HSE run on orthorhombic RbNaCdTe2 in Cmc21 finished: calculated least direct gap = 2.11 eV
r²SCAN run on monoclinic WNiB in C2/m, interstitial hydrogen atom finished: binding energy of one added H atom = -0.56 eV, volume that one added H atom takes up = 2.9 Å³, change of the cell's net moment with one H atom added = 0.00 μB
r²SCAN run on monoclinic Co2PtGe4As2 in P21/c, (30-2) slab finished: surface energy = 1.10 J/m²
r²SCAN+rVV10 run on rhombohedral CsHf4N5 in R-3m finished: magnetic moment = 0.00 μB per atom
r²SCAN+rVV10 run on Na3Sr4AgTe4F4 in P-42m finished: formation energy = -2.40 eV per atom
r²SCAN+U run on monoclinic CuScTi10O22 in C2/m finished: formation energy = -3.20 eV per atom
DD-RSH-CAM with spin-orbit coupling run on La2BeGeO6 in Fm-3m finished: calculated excess of the least direct gap over the band gap by DD-RSH-CAM = 0.00 eV
r²SCAN run on IrCuBe2 in Fm-3m, interstitial H finished: change of the cell's net moment with one H atom added = 0.00 μB
r²SCAN run on trigonal Ac2O2Te in P-3m1 finished: electronic permittivity by r2SCAN = 5.27
optB86b-vdW run on cubic Mo3SeF24 in Fm-3m finished: magnetic moment = 0.00 μB per atom
r²SCAN run on monoclinic Ti3GeSi5 in C2 finished: formation energy = -0.47 eV per atom
r²SCAN+U (on a learned potential's structures, which DFT didn't relax again where its forces were small, with any size correction from that potential's own relaxations) run on trigonal BaMgO2 in P3121, ion: O, by: vacancy, directions: 1 finished: migration barrier for O by vacancies along the easiest path = 1.06 eV
r²SCAN+rVV10 run on rhombohedral InGe6Se8 in R-3, (0001) slab finished: work function = 5.52 eV
r²SCAN run on SmRu2Ge2 in I4/mmm finished: density = 9.20 g/cm³, energy above competing phases = -104 meV/atom, states at Fermi level = 0.43 per eV per atom
r²SCAN run on orthorhombic La7Al4Ge6 in Cmmm finished: density = 5.83 g/cm³, energy above competing phases = 26 meV/atom, cohesive energy = 4.66 eV/atom, states at Fermi level = 0.33 per eV per atom
r²SCAN+rVV10 run on monoclinic KBi2 in P21/m finished: bulk modulus = 18 GPa